At the r²SCAN+rVV10 level, C$_{12}$H$_{18}$BrN$_4$O$_3$Re in P$\bar{1}$, No. 2 shows a magnitude of the Br quadrupole coupling constant of 36.4 MHz and a highest NQR transition frequency for Br of 19.7 MHz.

According to r2SCAN meta-GGA, GaRh$_4$Sc$_2$Ge in P4/mmm, No. 123 (remark: elastically unstable) has an elastic tensor component C$_{11}$ of 279 GPa, an elastic tensor component C$_{12}$ of 108 GPa, an elastic tensor component C$_{13}$ of 157 GPa, an elastic tensor component C$_{33}$ of 244 GPa, an elastic tensor component C$_{44}$ of 81.4 GPa and an elastic tensor component C$_{66}$ of -20.6 GPa.

According to r²SCAN+rVV10, Na$_3$GeTe$_3$ in P2$_1$/c, No. 14 has a mean atoms-in-molecules (AIM) basin volume for Na of 10.9 Å3, a mean atoms-in-molecules (AIM) basin volume for Ge of 19.7 Å3 and a mean atoms-in-molecules (AIM) basin volume for Te of 55.1 Å3.

According to r2SCAN meta-GGA, Mg2InVO6 in R3 has a volume of 10.6 Å^3/atom.

At the r2SCAN meta-GGA level, Pt$_2$Ge$_3$ in P6$_3$/mmc, No. 194 shows a DOS(E$_F$) (with SOC) of 0.32 per eV per atom.

According to r2SCAN meta-GGA, In$_2$CoY in Cmcm, No. 63 has an electric field gradient V$_{zz}$ at Y of -4.65 ×10²¹ V/m², an Y quadrupolar asymmetry parameter η$_Q$ of 0.89, an electric field gradient V$_{zz}$ at Co of 4.99 ×10²¹ V/m², a Co quadrupolar asymmetry parameter η$_Q$ of 0.88, a magnitude of the Co quadrupole coupling constant of 50.7 MHz and a highest NQR transition frequency for Co of 9.94 MHz.

At the r2SCAN meta-GGA level, ordered Ba$_{0.5}$Ca$_{0.5}$Au$_2$ in P6/mmm, No. 191 shows a magnitude of the Ca quadrupole coupling constant of 1.22 MHz and a highest NQR transition frequency for Ca of 0.262 MHz.

According to r²SCAN+U, YAgNiF6 in P-31c has an energy above the convex hull of 120 meV atom⁻¹ and a ρ$_{calc}$ of 4.58 g/cm³.